DFT results

MACE-MPA-0 (machine-learned potential) gives Pd<sub>2</sub>PtZr (space group Cmcm, No. 63) an enthalpy of formation of -0.90 eV atom⁻¹.
TM predicts that HgGaBr (space group P3m1) (remark: doubtful: it includes the strain energy of another functional's geometry) has an enthalpy of formation of -0.28 eV atom⁻¹.
DFT (PBEsol) predicts that CuBa<sub>2</sub>O<sub>3</sub> (space group Immm, No. 71) has an enthalpy of formation of -2.05 eV atom⁻¹.
DFT (PBEsol) gives Ga<sub>2</sub>InYN<sub>4</sub> (space group I-4, No. 82) an electron effective mass m* of 0.20 m₀.
PET-OMAD-S (machine-learned potential) predicts that Mo<sub>5</sub>Sc (space group Cmmm, No. 65) has an enthalpy of formation of 0.00 eV atom⁻¹.
r2SCAN meta-GGA predicts that Hg<sub>3</sub>SeTe<sub>2</sub> (space group Imm2, No. 44) (on the lattice of Cd3SeTe2) has an average distance from each atom to its closest neighbor of 2.725 Å and an average Hg-site bond length (4 nearest neighbors) of 2.780 Å.
PET-OMAD-S (machine-learned potential) gives Al<sub>3</sub>CuNbTi (space group R3m, No. 160) an elastic stiffness coefficient c<sub>44</sub> of 88.70 GPa, a Poisson's ratio from the Hill-averaged bulk and shear moduli of 0.211, a v<sub>L</sub> (polycrystal) of 6.894 km s⁻¹, a polycrystalline transverse sound velocity of 4.172 km s⁻¹ and a θ<sub>D</sub> from the mean sound velocity of 558.6 K.
HSE06 hybrid DFT predicts that Mn<sub>4</sub>FeGe<sub>3</sub> (space group P4/mmm, No. 123) (remark: doubtful) has an enthalpy of formation of 0.06 eV atom⁻¹.
r2SCAN meta-GGA gives YSbSe (space group I4/mmm, No. 139) an atomic volume of 25.5 Å3/atom.
PET-MAD-S 1.6 (machine-learned potential) predicts that YAu2Al2 (space group I4/mmm) (remark: without LO-TO splitting) has a top zone-centre optical mode of 313 cm^-1.
PET-OMat-S+D3(BJ) (machine-learned potential) predicts that Hg<sub>4</sub>S<sub>2</sub>SeTe (space group Amm2, No. 38) (remark: without LO-TO splitting) has a top zone-centre optical mode of 243 cm^-1.
vdW-DF3-opt1 gives rock-salt NbC (+1.8% shear strain between [110] and [001]) an electronic density of states near the Fermi level (within about 0.2 eV) of 0.369 states/eV per atom, an avg. Fermi velocity v<sub>F</sub> of 7.954 10⁵ m/s, a strain energy of 1.828 meV atom⁻¹ and a shear stress σ<sub>s</sub> of 3.045 GPa.
HSE06 hybrid DFT gives AlMg<sub>2</sub>AgTe<sub>4</sub> (space group I-42m, No. 121) (at 1.5 GPa) a calculated energy band gap of 2.78 eV.
r²SCAN+D3(BJ) gives SiP (space group P-3m1, No. 164) (-1% biaxial strain in the (0001) plane) a lattice constant a of 3.485 Å, a c of 7.675 Å, a ρ of 2.430 g/cc, an average distance from each atom to its closest neighbor of 2.244 Å, a d<sub>min</sub>(P–first shell) of 2.244 Å and a longest P–neighbour distance in the first coordination sphere of 2.244 Å. Experiment gives unstrained SiP (Cmc21) a density of 2.4 g/cm³ (powder).
r2SCAN meta-GGA predicts that BaB<sub>2</sub>SiO<sub>6</sub> (space group R-3, No. 148) has a ρ of 4.263 g/cc, an average distance from each atom to its closest neighbor of 1.551 Å, a lattice constant a of 4.766 Å, a c of 16.82 Å and an average Ba-site bond length (6 nearest neighbors) of 2.718 Å.
r2SCAN meta-GGA gives VZrTa<sub>2</sub>N<sub>4</sub> (space group P4mm, No. 99) (remark: not the ground state; doubtful) an enthalpy of formation of -1.24 eV atom⁻¹.
r2SCAN meta-GGA predicts that zincblende MgSe (+2.4% biaxial strain in the (111) plane) has an atomic volume of 27.0 Å3/atom.
HSE06 hybrid DFT gives Ga<sub>3</sub>AlPt<sub>4</sub>Ge<sub>4</sub> (space group P-43m, No. 215) an enthalpy of formation of -0.61 eV atom⁻¹.
r2SCAN meta-GGA predicts that ZnPt<sub>3</sub>CaSr (space group R3m, No. 160) (+1.5% uniaxial strain along [1-100]) has a mean strain normal to the load axis of -0.393 %.
r²SCAN+SOC predicts that RuV<sub>2</sub>TiN<sub>2</sub> (space group Imm2, No. 44) has an electronic density of states near the Fermi level (within about 0.2 eV) of 0.589 states/eV per atom.
DFT (PBEsol) predicts that BaLaAu2As2 (space group P-3m1) (on the lattice of BaLaNi2As2) has an electron-phonon resistivity at 300 K of 87.6 μΩ cm.
DFT (PBEsol) gives YScCu2O2Te2 (space group P4mm) an enthalpy of formation of -1.78 eV atom⁻¹.
DFT-LDA predicts that BaSrZrNbO6 (space group F-43m) has an electronic density of states near the Fermi level (within about 0.2 eV) of 0.209 states/eV per atom.
HSE06 hybrid DFT predicts that Sr2CoAuP2 (space group P-6m2) (remark: doubtful: the run may have ended in a false, metastable or unconverged electronic or spin state; without LO-TO splitting) has a top zone-centre optical mode of 259 cm^-1.